Task: estimate the DFT (r2SCAN) result for SrHfPt (P4/nmm).
Answer: L* 75, redness (a*) -5, colour coordinate b* 19 and C* value in CIELAB color space 20